DFT results

Task: estimate the B3PW91 result for B2NP (space group I-42d).
Answer: theoretical E_gap 3.8 eV

Q: What does DFT (r2SCAN) give for V5Pb (space group Cmmm)?
A: The wavenumber of the lowest-lying optical phonon at the Brillouin zone centre (negative if imaginary) is 115.5 1/cm.

Task: estimate the DFT (PBEsol) result for CsRb3Tl2In2Te4 (space group Pm).
Answer: wavenumber of the lowest-lying optical phonon at the Brillouin zone centre (negative if imaginary) 20.88 1/cm

Q: What does PET-MAD-S 1.6 (machine-learned potential) give for Ge5C (space group P21) (remark: without LO-TO splitting)?
A: The highest phonon wavenumber at q = 0 (without LO–TO splitting) is 539 1/cm.

Q: What does DFT (PBEsol) give for Ru5TiSi4 (space group P4/mmm)?
A: The wavenumber of the lowest-lying optical phonon at the Brillouin zone centre (negative if imaginary) is 64.08 1/cm, the basal-plane resistivity due to electron-phonon scattering at room temperature is 8.524 micro-ohm cm, the ρ_ph(300 K) along c is 23.20 micro-ohm cm, the electron-phonon interaction constant lambda is 0.208 and the mean free path l_e of conduction electrons at room temperature is 20.53 nm.

Q: What does PET-MAD-S 1.6 (machine-learned potential) give for RbScTe2 (space group P63/mmc)?
A: The E_f is -1.5 eV per atom.

Task: estimate the optB88-vdW result for Ta8MnMo (space group P-1) (at 10 GPa).
Answer: D(E) averaged from about 0.2 eV below to about 0.2 eV above E_F 0.886 states/eV per atom

Task: estimate the DFT (PBEsol) result for K6B2As3P (space group P1).
Answer: B_0 19 GPa

Task: estimate the DFT (r2SCAN) result for Sc2PdAg (space group Fm-3m).
Answer: lattice parameter a 6.706 angstrom, mass per unit volume 6.701 g/cm^3 and mean nearest-neighbour distance 2.904 angstrom

Task: estimate the DFT (r2SCAN) result for Mg2HfO4 (space group C2/m) (-1.5% isotropic strain within the (100) plane).
Answer: static dielectric constant 12

Task: estimate the DFT (r2SCAN) result for ScInAl2N4 (space group P-4m2) (+1.2% isotropic strain within the (100) plane).
Answer: c-axis lattice parameter 9.473 angstrom, mass per unit volume 4.373 g/cm^3, mean nearest-neighbour distance 1.981 angstrom, shortest center-to-vertex distance in the N coordination polyhedron 1.920 angstrom, largest N–ligand distance in the first coordination shell 2.156 angstrom and lattice strain Δd/d_0 of the (100) planes -0.739 %

Task: estimate the DFT (PBEsol) result for TaNb2Co2Mo (space group Cmmm) (remark: without LO-TO splitting).
Answer: highest phonon wavenumber at q = 0 (without LO–TO splitting) 261 1/cm

Task: estimate the DFT (r2SCAN) result for Na2YBiO4 (space group P2/m) (at 7.5 GPa).
Answer: static dielectric constant 32

Task: estimate the DFT (PBEsol) result for PdAu2Zn (space group I-4m2).
Answer: direction-averaged ρλ 10.94 10⁻¹⁶ Ω m², resistivity–mean free path product in the basal plane 14.56 10⁻¹⁶ Ω m², c-axis resistivity–mean free path product 7.305 10⁻¹⁶ Ω m² and VRH Poisson's ratio 0.421

Q: What does r2SCAN+SOC give for Ca4MgAg (space group P4/mmm)?
A: The E_f is -0.1 eV per atom.

Q: What does SOGGA11-X give for RbHgScF6 (space group P312) (-2.4% uniaxial strain along [11-20])?
A: The theoretical smallest valence-to-conduction band gap at the same k-point is 7.731 eV.

Task: estimate the BEEF-vdW result for NbTiMo4 (space group Cmmm).
Answer: D(E) averaged from about 0.2 eV below to about 0.2 eV above E_F 0.612 states/eV per atom

Q: What does CAM-B3LYP give for InGaAl3N5 (space group R3m) (+3% biaxial strain in the (0001) plane, other dimensions held) (remark: doubtful: the k-mesh, or the interpolation on it, may be too coarse)?
A: The theoretical smallest valence-to-conduction band gap at the same k-point is 6.184 eV.

Q: What does AM05 give for La2PtSi2Ge (space group Pmm2)?
A: The D(E) averaged from about 0.4 eV below to about 0.4 eV above E_F is 0.504 states/eV per atom.

Task: estimate the DFT (PBEsol) result for La2Rh3Al (space group R-3m).
Answer: wavenumber of the lowest-lying optical phonon at the Brillouin zone centre (negative if imaginary) 84.98 1/cm, basal-plane resistivity due to electron-phonon scattering at room temperature 30.01 micro-ohm cm, ρ_ph(300 K) along c 23.49 micro-ohm cm, electron-phonon interaction constant lambda 0.328 and mean free path l_e of conduction electrons at room temperature 7.431 nm

Task: estimate the DFT (PBEsol) result for Mg2GaSn (space group I4/mmm) (remark: without LO-TO splitting).
Answer: highest phonon wavenumber at q = 0 (without LO–TO splitting) 220 1/cm

Q: What does MS-PBEl give for LaRu2SiAs (space group I4mm)?
A: The average volume per atom is 18 A^3/atom.

Task: estimate the hybrid DFT (HSE06) result for CaSnO3 (space group C2/m).
Answer: theoretical smallest valence-to-conduction band gap at the same k-point 4.008 eV

Task: estimate the DFT (LDA) result for TaNbN2 (space group Pmm2).
Answer: D(E) averaged from about 0.2 eV below to about 0.2 eV above E_F 0.072 states/eV per atom

Task: estimate the DFT (PBEsol) result for orthorhombic RuB2 (shear strain of +1.5% between the [001] and [100] directions) (remark: without LO-TO splitting).
Answer: highest phonon wavenumber at q = 0 (without LO–TO splitting) 836 1/cm

Task: estimate the DFT (PBEsol) result for InGa3PSb2As (space group Pmm2).
Answer: average volume per atom 26 A^3/atom

Task: estimate the N12 result for MgRh5 (space group P-62m) (+1% isotropic strain within the (0001) plane).
Answer: average volume per atom 14 A^3/atom

Task: estimate the r2SCAN+rVV10 result for SnSi5C6 (space group Pmm2).
Answer: m_e* 0.29 m0

Task: estimate the CHGNet 0.3.0 (machine-learned potential) result for Na2Fe2OTe2 (space group I4/mmm).
Answer: wavenumber of the lowest-lying optical phonon at the Brillouin zone centre (negative if imaginary) 65.67 1/cm

Q: What does vdW-DF-cx give for V5Al (space group Cmmm)?
A: The D(E) averaged from about 0.2 eV below to about 0.2 eV above E_F is 0.994 states/eV per atom.

Q: What does DFT (PBEsol) give for Cu4Fe2SiGeS8 (space group Pm)?
A: The B_0 is 88 GPa.

Q: What does DFT (r2SCAN) give for Sn2Ge3SeTe4 (space group Imm2)?
A: The lattice parameter a is 4.218 angstrom, the lattice constant b is 6.093 angstrom, the c-axis lattice parameter is 22.70 angstrom, the mass per unit volume is 5.947 g/cm^3 and the mean nearest-neighbour distance is 2.842 angstrom.